Calculated properties

GGA-PBE gives CdHF (F-43m) (remark: doubtful) a lowest zone-center optical phonon frequency (negative if imaginary) of 193.9 cm⁻¹. PET-MAD-S 1.6 (machine-learned potential) predicts that wurtzite magnesium telluride has a lowest zone-center optical phonon frequency (negative if imaginary) of 42.84 cm⁻¹. GGA-PBE predicts that YSc2N3 (Immm) (in the Sc2InN3 lattice) has a lowest zone-center optical phonon frequency (negative if imaginary) of 177.9 cm⁻¹. EAM (force field) predicts that NiPt2Co (I-4m2) has a lowest zone-center optical phonon frequency (negative if imaginary) of 125.5 cm⁻¹.